Computed values

Calculations on Zr3C2 (space group R-3m) (in the unit cell of Ta3C2) with DFT-r2SCAN yield a mean nearest-neighbour distance of 2.188 Å and an average first-shell bond length around the Zr site of 2.214 Å.

Calculations on La5Ag (space group P4/mmm) with HSE12s yield a density of states N(E) averaged over approximately EF ± 0.2 eV of 1.450 states/eV per atom.

With rVV10, we obtain for rhombohedral Bi2Se3 (space group R-3m) (-3% uniaxial strain along [0001]) an E(ε) − E(0) of 3.034 meV per atom and a uniaxial stress σ (positive in tension) of -1.087 GPa.

With r²SCAN0, we obtain for Ba2CaTe3 (space group P-3m1) a calculated lowest direct band-gap energy E_dir of 3.779 eV.